YBi2O4Te [P4/mmm] was studied in r2SCAN, where its reflectance at a wavelength of 450 nm equals 20 %, its reflectance at a wavelength of 550 nm equals 13 %, its reflectance at a wavelength of 633 nm equals 13 % and its reflectance at a wavelength of 650 nm equals 13 %. Within r2SCAN+U, triclinic CuNiF5 [P-1] is found to have an elastic constant C44 of 49.9 GPa, an elastic constant C55 of 33.2 GPa, an elastic constant C66 of 26.4 GPa, an elastic constant C14 of 12.9 GPa, an elastic constant C15 of -16.9 GPa and an elastic constant C16 of -8.7 GPa.